## AgAl in R-3m, #166
SevenNet-0 (machine-learned potential) results
cell volume per atom: 17.0 Å³ per atom

## Zr4AlN3 in P63/mmc, #194
MACE-MPA-0 (machine-learned potential) results
cell volume per atom: 14.4 Å³ per atom